Crystal & Symmetry & System & Theory & Remark & Result \\
\hline
La2WS6 & R-3, rhombohedral & - & rSCAN & doubtful & density of electronic states g(E) within roughly 0.2 eV on either side of the Fermi level 0.093 states/eV per atom \\
B19 WIr & - & +1.12% shear strain between [001] and [010] & LDA (VWN) & - & density of electronic states g(E) within roughly 0.2 eV on either side of the Fermi level 0.626 states/eV per atom; average electron speed at the Fermi level 5.757 10⁵ m/s \\